[PBEsol] Sc6In2O (space group Fm-3m): K0 = 83 GPa
[HSE06] Ca3STe2(11-20) surface (space group P-3m1), film 8.6 angstroms in thickness: E_surf = 0.6 J m-2
[GAM] BeZn4S5(11-20) surface (space group R3m), film 3.7 angstroms in thickness: ionization potential = 6.4 eV
[HSE12] SrCaPd2Ag2 (space group Imm2): calculated energy gap = 0.0 eV
[r2SCAN+rVV10] TiWCr2N2 (space group P4mm): atomic volume = 10 Å3/atom
[LDA] TlOCl (thallium oxychloride) (space group Pmmn), sheet, 3L: ionization potential = 7.6 eV
[PET-MAD-S 1.6 (machine-learned potential)] Cs2BiF6(1 1 1) surface (space group Fm-3m), film 5.4 angstroms in thickness: E_surf = 0.1 J m-2
[r²SCAN] Li2MnBr5 (space group Cm), substitutional tin on the manganese site (SnMn), 1 out of 4: substitution energy = 0.9 eV
[HSE06] Cs2NaVO4 (space group P21/m): calculated lowest direct bandgap = 5.767 eV
[PBEsol+SOC] Au2Zn2In (space group P4/mbm): calculated energy gap = 0.0 eV
[rVV10] LaTlI (space group P-3m1), sheet, 1L: ionization potential = 4.2 eV
[HSE06] ordered MgSe0.25Te0.75(11-20) surface (space group R3m), film 6.7 angstroms in thickness: calculated energy gap = 3.2 eV
[PBEsol] Ruddlesden-Popper barium orthostannate (space group I4/mmm), substitutional copper on the tin site (CuSn), 1 out of 5: net spin magnetisation per cell = 1 Bohr magnetons, maximum atom-resolved spin moment = 0.392 Bohr magnetons
[r2SCAN+D3(BJ)] Sc3AuO6 (space group P-1), (100) surface, 6.4 Å film: E_vac − E_CBM = 3.6 eV
[PET-MAD-S 1.6 (machine-learned potential)] Y2Pd6B (space group R-3m), (0001) surface, 9.3 Å film (remark: doubtful): E_surf = 1.3 J m-2
[HISS+SOC] LiLuSTe(11-20) surface (space group P3m1), film 6.1 angstroms in thickness: calculated energy gap = 2.8 eV